First-principles data

Q: What does DFT-r2SCAN give for a (100) slab of orthorhombic Gd3ZrO5N (Cmc21, no. 36)?
A: The surface formation energy is 1.06 J/m2.

Task: estimate the DFT-r2SCAN result for the (110) surface of Sc3AsS3 (Pm-3m).
Answer: surface formation energy 0.68 J/m2

Task: estimate the DFT-r2SCAN result for a (111) slab of cubic Pr4MgNi (F-43m, no. 216) (treated as non-magnetic).
Answer: surface formation energy 0.91 J/m2

Task: estimate the r2SCAN+rVV10 result for the (011) surface of K2CuNbSe4 (Fddd).
Answer: surface formation energy 0.23 J/m2

Q: What does r2SCAN+rVV10 give for a (211) slab of tetragonal Mg2CdTe3 (P42/mmc, no. 131)?
A: The surface formation energy is 0.26 J/m2.

Q: What does DFT-r2SCAN give for a (001) slab of tetragonal NaCoGa6 (P4/mmm, no. 123) (treated as non-magnetic)?
A: The surface formation energy is 0.82 J/m2.

Q: What does DFT-r2SCAN give for a (130) slab of orthorhombic MnNi2Pt3 (Cmmm, no. 65)?
A: The surface formation energy is 2.27 J/m2.

Task: estimate the DFT-r2SCAN result for a (112) slab of double perovskite Sr2CaWO6 (P21/c, no. 14).
Answer: surface formation energy 1.17 J/m2